Calculated properties

We ran DFT (r2SCAN) on the (20-1) Ho5SiS5 surface (No. 12) and found that its surface energy is 0.71 J/m².